ReO3 [Pnma] by PBE -> calculated E_gap 0.0 eV; vs observed: ReO3 (Pm-3m): band gap = 0 eV (metallic, no gap)
NaLuO2 [C2/c] by G0W0 with spin-orbit coupling -> calculated E_gap 6.3 eV